Computed values

## hydroxylated (001) surface of monoclinic HfO2 with 7.6 bridging OH groups per nm², surface Hf atom (bonded to 6 O, and to O of the adsorbate; 1.1 Å below the adsorbate-free surface's top heavy atom) beside the adsorbed product of the step O-Hf(NEtMe)3* + H2O → O-Hf(NEtMe)2(OH)* + HNEtMe (earlier: Hf(NEtMe)4 binds at O-H and loses NEtMe as HNEtMe), adsorbed at an areal density of 0.95/nm²
r2SCAN on r2SCAN+rVV10 geometries results
remark: the product may have lower forms
ground-state Bader charge of Hf: 2.65 e
atoms-in-molecules (AIM) charge on Hf with the core vacancy present and its charge counted: 2.80 e